First-principles data

At the PBEsol level, LuIn2Ga2N5 (Imm2) shows a mean atomic volume of 13.9 Å³ per atom. According to r²SCAN+rVV10, LaZn2Al2 (I4/mmm) has an E_form of -0.51 eV per atom. According to r²SCAN+SOC, B1 Co1 (P63/mmc, No. 194) (lattice parameters set to IrB values) (remark: doubtful: the run may have ended in a false, metastable or unconverged electronic or spin state) has a total magnetic moment per atom of 0.44 μ_B/atom. At the rVV10 level, Hf3 S4 Te2 (C2/m, No. 12) (+2% equibiaxial strain in (100)) shows an electronic density of states near the Fermi level (within about 0.2 eV) of 0.135 states/eV per atom, an E(ε) − E(0) of 3.230 meV/atom and a mean in-plane stress σ∥ (positive = tensile) of 1.026 GPa.